Calculated properties

1. LiInSe2 [Pna21], (010) surface, 4.3 Å film: PBE mean nearest-neighbour distance 2.503 Å, film thickness (nucleus to nucleus) 2.755 Å, minimum nearest-neighbour distance 2.468 Å
2. AgCo3 [Pmmn, no. 59], (100) slab, 6.2 Å slab: PBEsol mean nearest-neighbour distance 2.429 Å, film thickness (nucleus to nucleus) 4.606 Å, minimum nearest-neighbour distance 2.362 Å